Calculated properties

Y6MnSn2 (P-62m, No. 189), (10-10)-oriented surface, d_slab = 14.0 Å | HSE (remark: doubtful: it includes the strain energy of another functional's geometry) | γ_surf: 1.07 J/m^2
YGaF6 (Fm-3m), (001) surface, 4.1 Å film | BLYP | calculated energy gap: 4.08 eV
LiHZnCO4 (Pmn21, No. 31), selenium-on-oxygen substitution (site 3 of 4), 1/16 substitution | DD-RSH-CAM | calculated largest energy gap near the Fermi level: 6.691 eV | calculated energy separation between the highest filled and lowest empty states: 6.691 eV
CaAg4P2 (P42/mnm), (001) surface, 4.1 Å film | optB88-vdW (remark: doubtful: it includes the strain energy of another functional's geometry) | γ_surf: 0.94 J/m^2
α-YSF (P4/nmm), As substituting for S, 1 in 8 | HSE | a: 3.781 angstrom | lattice parameter c: 6.894 angstrom | mean distance between the dopant and its 13 nearest neighbours: 3.085 angstrom | change in cell volume per atom: 1.785 %
BaCaO2 (P4/mmm, No. 123) | r2SCAN+rVV10 (remark: doubtful: it includes the strain energy of another functional's geometry) | E_mix (ref. BaO and CaO, both Fm-3m): 202.1 meV per atom
LaNi4Au (P-6m2, No. 187) | r²SCAN | D(E) averaged from about 0.4 eV below to about 0.4 eV above EF: 0.797 states/eV per atom | spin polarization near the Fermi level: -49.67 % | maximum atom-resolved spin moment: 0.415 μB
In2Au4SbBi (I4/mmm, No. 139), neutral gold-on-antimony antisite, pure-element reservoirs, 32-atom supercell | optB88-vdW (remark: doubtful: it includes the strain energy of another functional's geometry) | E_f: 0.29 eV
Ca2Au2Zn, thin (100)-oriented layer, around 11 Å in thickness, indices relative to the ordered structure's axes, outermost Ca exchanged for Sr | r²SCAN (remark: doubtful) | D(E) averaged from about 0.2 eV below to about 0.2 eV above EF: 0.456 states/eV per atom
La2AgAl7 (P4mm, No. 99), neutral aluminum vacancy (site 4 of 5), pure-element reservoirs, 40-atom supercell | GGA-PBEsol | E_f: 1.07 eV
Ti5InBi2 (I4/mcm, No. 140) | SevenNet-0 (machine-learned potential) | volume: 19.8 Å^3/atom
LaTiIr2Ga (I-4m2), (100) surface, 4.1 Å film | optB88-vdW (remark: doubtful: it includes the strain energy of another functional's geometry) | γ_surf: 1.78 J/m^2
Fe2Ge (P-62m, No. 189), (10-10)-oriented surface, d_slab = 17.1 Å | r²SCAN | magnetic moment: 1.62 μB per atom
Sc4Pd2AgIn (R-3m, No. 166) | r²SCAN | calculated energy gap: 0.00 eV
CaRuBi2O8 (P2/m), N substituting for O (site 1 of 3), 1 in 16 | vdW-DF2 (remark: doubtful: it includes the strain energy of another functional's geometry) | substitutional energy: 4.41 eV
Ga2BiSbO8 (Cmmm, No. 65), (100)-oriented surface, d_slab = 9.7 Å | r²SCAN | calculated energy gap: 0.00 eV